First-principles data

When a vacancy of In in zinc-blende InP (F-43m) (net spin 2 μB at charge -1 and 1 μB at charge -2) is calculated with r2SCAN meta-GGA (remark: the same atoms are lower as another defect; the spin is unsure; such energies were too low in their lab check), the vertical emission energy for radiative capture of an electron by the defect in charge state -1 is 0.38 eV and the Franck-Condon photoionization energy for hole release from charge -1 is 0.65 eV.

We ran r2SCAN meta-GGA on an O vacancy with added N near the interface of amorphous SiO2 on amorphous InGaZnO4 (model 2) (0.5 Å into the amorphous SiO2 from interface 2) (remark: one site in one model; includes a wider rearrangement of the stack; the same calculation in HSE06 missed its lab check) and found that its (+3/+2) charge transition level above the a-InGaZnO4 VBM is 0.55 eV and its (0/-1) charge transition level above the a-InGaZnO4 VBM is 1.48 eV.

When delta-Ni2Al3 (P-3m1) is calculated with DFT (PBEsol), the cell length a is 4.0016 Å and the lattice parameter c is 4.862 Å. Measurements on it find a = 4.036, c = 4.9 Å (Ni2Al3 type).

When a C atom (bonded to 3 C, and to 2 Ru of the surface) of intact adsorbed benzaldehyde on (2×2)-O_hcp/Ru(0001) at θ_O = 0.25 (surface coverage 0.99 nm⁻²) is calculated with PBEsol ΔSCF on r2SCAN+rVV10 geometries (remark: not checked against measurements; a bond of the surface opens), the core-level C 1s binding-energy shift (relative to C bonded to 3 C in gaseous benzaldehyde, after adding the adsorbate-free surface's work function) is -1.06 eV.

We ran CCSD(T)//ωB97X-D3(BJ) on electron ionization of gaseous GaF3(C2H4) with neutral loss of GaF3 to leave C2H4⁺ and 2 free electrons (remark: not checked against measurements) and found that its thermochemical threshold at 0 K is 11.15 eV.

When In on B's site in zinc-blende BP (F-43m) (neutral, 1e20 defects/cm³) is calculated with r2SCAN + T-matrix and Boltzmann transport (remark: this method missed its lab check), the average defect scattering rate of 1.5 THz phonons from mass contrast alone is 0.47 ns⁻¹, the average defect scattering rate of 2 THz phonons from mass contrast alone is 1.8 ns⁻¹, the average defect scattering rate of 3 THz phonons from mass contrast alone is 18 ns⁻¹, the average defect scattering rate of 4 THz phonons from mass contrast alone is 220 ns⁻¹, the average defect scattering rate of 6 THz phonons from mass contrast alone is 130 ns⁻¹ and the average defect scattering rate of 8 THz phonons from mass contrast alone is 77 ns⁻¹.

When the third transition state in the aqueous cleavage of the Si-N bond of Si(OH)3-N(SiH3)2 (a cluster model of silicon nitride) by F⁻ (3 further explicit waters, etchant at 1 mol/L, associative path; at this point: Si-N breaks and H transfer) is calculated with B3LYP-D4/C-PCM, the Si(central)–N(leaving) bond length is 2.307 Å and the imaginary-mode frequency ν_i (magnitude) is 157 cm-1.

When the unimolecular decomposition of WI⁻ to W and I⁻ in vacuum is calculated with ωB97M-V//ωB97X-D3(BJ) (remark: not checked against measurements; includes a large, rough spin-orbit shift; a ground state's spin is unsure), the D(0 K) is 1.75 eV.

We ran ωB97X-D3(BJ) on gaseous IF2 (name: iodine difluoride) and found that its ZPE correction is 0.077 eV.

We ran r2SCAN meta-GGA on N on O's site next to O on N's site in Si2N2O (Cmc21) (charge -2, C1 symmetry, atom: the defect's O, with 2 Si as neighbours) (remark: the structure may be metastable in r2SCAN) and found that its ω_E (stiffest axis, all other atoms clamped) is 595 cm-1, its second-highest vibrational wavenumber from the single-atom partial Hessian (all other atoms frozen) is 498 cm-1 and its ν̃_E (softest axis, all other atoms fixed) is 417 cm-1.

When GB self-diffusion in fcc-Rh along the Σ9(221)[1-10] STGB is calculated with r2SCAN meta-GGA (remark: this method missed its lab check), the Q = E_f + E_m along [1-10] (E_f = 0 if no defect must form) is 2.19 eV, the Q = E_f + E_m along [11-4] (E_f = 0 if no defect must form) is 2.19 eV and the activation energy difference relative to bulk diffusion, along the easiest direction is -1.51 eV.

We ran r2SCAN+rVV10 on tetrakis(dimethylamido)hafnium adsorbed on a full inhibitor layer of ethanethiol (bound by EtSH → C2H5S* + ½ H2; 6.1 per nm²), less one molecule per cell, on clean Cu(111) (1.48 nm² supercell) and found that its closest H···S contact, H of the molecule to S of an inhibitor is 2.83 Å, its vertical distance of the precursor's Hf above the undisturbed layer's highest heavy atom is 2.7 Å and its net Bader charge of the adsorbed molecule is -0.01 e.

When a polar o-phase (Pca21) HfO2 (001) film with 6 layers of metal ions and vacuum on both sides (1×2 slab, polar c axis, OH⁻ and H⁺ adsorbed on the positive and negative faces respectively, 3 of each per 52 Å² cell) is calculated with HSE06 on r2SCAN+rVV10 geometries (remark: not checked against measurements; includes the effect of the field from its faces' net charge), the surface excess energy per unit area relative to the parent crystal and gaseous H2O at 0 K, averaged over both sides is 0.804 J/m² and the excess energy over the bulk monoclinic (P21/c) polymorph and free H2O molecules at 0 K is 291.6 meV per cation.

When an isolated system of one neutral potassium atom and one neutral technetium atom (lowest electronic state obtained, classical binary collision, repulsive part of the potential only, energy in the centre-of-mass frame) is calculated with scalar-relativistic r2SCAN (remark: not checked against measurements), the momentum transfer cross-section σ_mt at a collision energy of 100 eV is 3.95 Å², the momentum transfer cross-section σ_mt at a collision energy of 300 eV is 2.42 Å², the momentum transfer cross-section σ_mt at a collision energy of 1000 eV is 1.29 Å² and the momentum transfer cross-section σ_mt at a collision energy of 3000 eV is 0.630 Å².

We ran ωB97M-V/SMD//B3LYP-D4 on Si–N bond cleavage in the silicon nitride cluster model Si(NH2)2(OH)-NHSiH3 by HF with HCl in aqueous solution (associative mechanism, 3 additional explicit waters, preformed etchant complex at 1 mol/L) (remark: this method missed its lab check; in ωB97M-V/SMD it lies below a neighboring minimum, so is no barrier from that side) and found that its Gibbs energy ΔG of transition state 3 (hydrogen transfer step) with respect to infinitely separated reactants at 25 °C is -78.2 kJ/mol.

We ran scalar-relativistic r2SCAN on an isolated neutral Sc–Sc atom pair (spin treatment: unrestricted, state: lowest found) and found that its N_α − N_β at R = 2 Å is 4 and its N_α − N_β at R = 2.2 Å is 4.